First-principles data

2H-molybdenum disulfide, tantalum–nitrogen defect pair (Ta<sub>Mo</sub>–N<sub>S</sub>), 2H polytype, at the measured lattice, charge -1, Cs symmetry, local vibrational mode: the 2nd highest of 3
functional: r2SCAN
Δω<sub>harm</sub> (¹⁴N → ¹⁵N at the defect N): -18.1 cm^-1

diamond cubic silicon (Fd-3m), chromium–boron defect pair (Cr<sub>i</sub>–B<sub>Si</sub>), charge +1, Cs but nearly C3v symmetry, local vibrational mode: the 2nd highest of 2
functional: r2SCAN
remark: a nearby empty level may soften the modes too much
harmonic vibrational frequency shift on substituting ¹⁰B for the defect's ¹¹B: 16.5 cm^-1

zinc-blende GaAs (F-43m), Si on Ga's site next to a vacancy of Ga, charge 0, Cs symmetry, local vibrational mode: the 3rd highest of 3
functional: r2SCAN
remark: the ground state's spin is unsure
change in harmonic wavenumber when the defect's silicon-28 atom is replaced by silicon-30: -9.6 cm^-1

hexagonal lanthanum oxide, strontium–aluminum defect pair (Sr<sub>La</sub>–Al<sub>La</sub>), charge -1, C1 but nearly Cs symmetry, local vibrational mode: the 2nd highest of 4, mostly of atoms other than the defect's Al
functional: r2SCAN
remark: its lab check passed, but had no case like this
harmonic isotopic shift on replacing ¹⁶O with ¹⁸O at a site 1.80 Å from the defect's Al: -15.8 cm^-1

zircon (ZrSiO<sub>4</sub>), vacancy–phosphorus defect pair (V<sub>Si</sub>–P<sub>Si</sub>), charge 0, Cs symmetry, local vibrational mode: the highest of 2, mainly a stretch of O-O
functional: r2SCAN
remark: its lab check passed, but had no case like this
isotopic shift in harmonic frequency when the defect's ¹⁶O is replaced by ¹⁸O: -34.5 cm^-1
ν<sub>harm</sub>(¹⁸O) − ν<sub>harm</sub>(¹⁶O) for substitution of one oxygen atom 1.31 Å from the O of the defect: -34.5 cm^-1

zincblende gallium phosphide, silicon–nitrogen defect pair (Si<sub>Ga</sub>–N<sub>P</sub>), charge -1, Cs symmetry, local vibrational mode: the 7th highest of 8, in a phonon gap
functional: r2SCAN
remark: its lab check passed, but had no case like this
change in harmonic wavenumber when the defect's silicon-28 atom is replaced by silicon-30: -2.1 cm^-1

sphalerite-type cadmium telluride, hydrogen–vacancy defect pair (H<sub>i</sub>–V<sub>Cd</sub>), charge +1, Cs symmetry, local vibrational mode: the 3rd highest of 3 found about its light atoms, a bend or wag of H across its bond to Te
functional: r2SCAN
Δω<sub>harm</sub> (H→D at the defect): -107.6 cm^-1
harmonic H/D frequency ratio with the defect's H replaced by D: 1.396

h-boron nitride, nitrogen–carbon defect pair (N<sub>B</sub>–C<sub>B</sub>), at the measured lattice, charge -1, C1 symmetry, local vibrational mode: the only one, mainly a stretch of N-C
functional: r2SCAN
remark: the structure may be metastable in r2SCAN; may lie within the host's longitudinal optical band
change in harmonic wavenumber when the defect's carbon-12 atom is replaced by carbon-13: -29.6 cm^-1
harmonic ¹⁴N → ¹⁵N isotope shift for an N atom 1.28 Å from the defect C atom: -17.0 cm^-1

wurtzite gallium nitride, boron–arsenic defect pair (B<sub>Ga</sub>–As<sub>N</sub>), charge 0, Cs symmetry, local vibrational mode: the 3rd highest of 5, in a phonon gap
functional: r2SCAN
remark: its lab check passed, but had no case like this
harmonic vibrational frequency shift on substituting ¹⁰B for the defect's ¹¹B: 4.8 cm^-1

zinc-blende InP (F-43m), O on P's site next to P on In's site, charge +3, C3v symmetry, local vibrational mode: the 3rd highest of 5 found about its light atoms
functional: r2SCAN
remark: may lie within the host's longitudinal optical band
isotopic shift in harmonic frequency when the defect's ¹⁶O is replaced by ¹⁸O: -1.9 cm^-1

sinoite (disilicon dinitride oxide), oxygen–boron defect pair (O<sub>N</sub>–B<sub>Si</sub>), charge 0, C1 symmetry, local vibrational mode: the highest of 2, mainly a stretch of O-B
functional: r2SCAN
remark: its lab check passed, but had no case like this; may lie within the host's longitudinal optical band
harmonic vibrational frequency shift on substituting ¹⁰B for the defect's ¹¹B: 29.6 cm^-1

diamond-cubic germanium (Fd-3m), hydrogen–arsenic defect pair (H<sub>i</sub>–As<sub>Ge</sub>), at the measured lattice, charge 0, C3v symmetry, local vibrational mode: the 2nd highest of 2, a bend or wag of H across its bond to Ge, 2-fold degenerate
functional: r2SCAN
remark: the cell may be too small
Δω<sub>harm</sub> (H→D at the defect): -221.3 cm^-1
harmonic H/D frequency ratio with the defect's H replaced by D: 1.410

baddeleyite-type hafnium oxide, lanthanum–carbon defect pair (La<sub>Hf</sub>–C<sub>O</sub>), charge 0, at a 4-fold site of O, C1 symmetry, local vibrational mode: the highest of 2, mainly a stretch of O-C
functional: r2SCAN
remark: its lab check passed, but had no case like this
change in harmonic wavenumber when the defect's carbon-12 atom is replaced by carbon-13: -22.6 cm^-1
harmonic isotopic shift on replacing ¹⁶O with ¹⁸O at a site 1.41 Å from the defect's C: -23.9 cm^-1

zincblende Si<sub>0.5</sub>Ge<sub>0.5</sub>, vacancy–boron defect pair (V<sub>Si</sub>–B<sub>Ge</sub>), an ordered alloy, charge +1, C3v symmetry, local vibrational mode: the highest of 4, 2-fold degenerate
functional: r2SCAN
harmonic vibrational frequency shift on substituting ¹⁰B for the defect's ¹¹B: 26.1 cm^-1

wurtzite zinc oxide (P6<sub>3</sub>mc), sodium–aluminum defect pair (Na<sub>Zn</sub>–Al<sub>Zn</sub>), charge 0, C1 symmetry, local vibrational mode: the 2nd highest of 7, mainly a stretch of O-Al
functional: r2SCAN
remark: its lab check passed, but had no case like this
harmonic isotopic shift on replacing ¹⁶O with ¹⁸O at a site 1.79 Å from the defect's Al: -9.1 cm^-1

cubic gallium antimonide, hydrogen–vacancy defect pair (H<sub>i</sub>–V<sub>Sb</sub>), charge 0, Cs symmetry, local vibrational mode: the highest of 3, mainly a stretch of Ga-H
functional: r2SCAN
Δω<sub>harm</sub> (H→D at the defect): -524.9 cm^-1
harmonic H/D frequency ratio with the defect's H replaced by D: 1.404

bixbyite indium oxide, vacancy–silicon defect pair (V<sub>O</sub>–Si<sub>In</sub>), charge +3, C1 symmetry, local vibrational mode: the highest of 4
functional: r2SCAN
remark: its lab check passed, but had no case like this
change in harmonic wavenumber when the defect's silicon-28 atom is replaced by silicon-30: -11.7 cm^-1

tungstenite (tungsten disulfide) (P6<sub>3</sub>/mmc), niobium–nitrogen defect pair (Nb<sub>W</sub>–N<sub>S</sub>), 2H polytype, at the measured lattice, charge 0, Cs symmetry, local vibrational mode: the 3rd highest of 5
functional: r2SCAN
Δω<sub>harm</sub> (¹⁴N → ¹⁵N at the defect N): -18.9 cm^-1

hafnon (hafnium silicate), silicon–silicon defect pair (Si<sub>Hf</sub>–Si<sub>Hf</sub>), charge +2, C1 symmetry, local vibrational mode: the 4th highest of 4 found about its light atoms, in a phonon gap
functional: r2SCAN
remark: its lab check passed, but had no case like this; further local modes may be missing; may lie within the host's longitudinal optical band
harmonic frequency shift Δω of the defect with a ³⁰Si–³⁰Si pair relative to ²⁸Si–²⁸Si: -5.1 cm^-1

rhombohedral lanthanum aluminate (R-3c), nitrogen–magnesium defect pair (N<sub>O</sub>–Mg<sub>Al</sub>), charge +2, C1 symmetry, local vibrational mode: the highest of 2 found about its light atoms
functional: r2SCAN
remark: its lab check passed, but had no case like this
Δω<sub>harm</sub> (¹⁴N → ¹⁵N at the defect N): -9.9 cm^-1

diamond (carbon), hydrogen–carbon defect pair (H<sub>i</sub>–C<sub>i</sub>), charge 0, Cs symmetry, local vibrational mode: the 2nd highest of 7, shared by the defect's C and H
functional: r2SCAN
Δω<sub>harm</sub> (H→D at the defect): -14.5 cm^-1
harmonic H/D frequency ratio with the defect's H replaced by D: 1.008
change in harmonic wavenumber when the defect's carbon-12 atom is replaced by carbon-13: -18.3 cm^-1
¹²C→¹³C isotope shift of the harmonic frequency for one C atom 1.31 Å from the defect's C: -27.7 cm^-1

Cu2O (Pn-3m), N on O's site next to a vacancy of O, charge -1, Cs but nearly C3v symmetry, local vibrational mode: the 3rd highest of 3
functional: r2SCAN
remark: its lab check passed, but had no case like this; the structure may be metastable in r2SCAN
Δω<sub>harm</sub> (¹⁴N → ¹⁵N at the defect N): -17.2 cm^-1

ordered Hf<sub>0.5</sub>Zr<sub>0.5</sub>O<sub>2</sub> (Pc), vacancy–silicon defect pair (V<sub>O</sub>–Si<sub>Hf</sub>), polar orthorhombic phase, Hf and Zr in alternate (001) planes, charge +2, at a 3-fold site of O, C1 symmetry, local vibrational mode: the highest of 2, mainly a stretch of O-Si
functional: r2SCAN
remark: its lab check passed, but had no case like this
change in harmonic wavenumber when the defect's silicon-28 atom is replaced by silicon-30: -7.4 cm^-1
harmonic isotopic shift on replacing ¹⁶O with ¹⁸O at a site 1.67 Å from the defect's Si: -19.9 cm^-1

4H-silicon carbide, titanium–magnesium defect pair (Ti<sub>Si</sub>–Mg<sub>Si</sub>), 4H polytype, charge -2, C1 symmetry, local vibrational mode: the 5th highest of 5, mostly of atoms other than the defect's Mg, in a phonon gap
functional: r2SCAN
remark: its lab check passed, but had no case like this
²⁴Mg → ²⁶Mg isotope shift of the harmonic frequency (defect Mg atom substituted): -1.7 cm^-1
Δν<sub>harm</sub> (¹²C→¹³C, one C at 2.08 Å from defect Mg): -16.3 cm^-1